First-principles data

## AuGaSeTe in P3m1, at 2 GPa
rVV10 results
density of states within about 0.2 eV of the Fermi level: 0.240 states/eV per atom
mean Fermi velocity: 2.930 10⁵ m/s

## ScSbTe3 in Immm, at 4 GPa
PBE results
remark: doubtful
density of states within about 0.2 eV of the Fermi level: 0.555 states/eV per atom

## MoN in P63/mmc, +2.4% uniaxial strain along [0001], other dimensions held
PBEsol results
remark: doubtful: the average over energy may be far from the value at the Fermi level itself, and can even change the other way
density of states within about 0.2 eV of the Fermi level: 0.399 states/eV per atom

## ReS4Ti in P-6m2, at 2 GPa
r2SCAN+rVV10 results
density of states within about 0.2 eV of the Fermi level: 0.478 states/eV per atom
spin polarisation near the Fermi level: 69.56 %
largest spin moment on one atom: 0.610 μB

## ordered Ta0.75Nb0.25C in C2/m
PBEsol results
density of states within about 0.2 eV of the Fermi level: 0.341 states/eV per atom

## AgBiGe2P4 in I-4
PBE results
density of states within about 0.2 eV of the Fermi level: 0.135 states/eV per atom

## AlTi in P4/mmm, on the lattice of MnAl
RPBE results
density of states within about 0.2 eV of the Fermi level: 0.793 states/eV per atom
mean Fermi velocity: 4.033 10⁵ m/s

## AlN2Nb in P-3m1, -1.2% biaxial strain in the (0001) plane
r2SCAN results
density of states within about 0.2 eV of the Fermi level: 0.228 states/eV per atom
energy relative to the unstrained cell: 5.897 meV/atom
mean in-plane stress, positive in tension: -8.414 GPa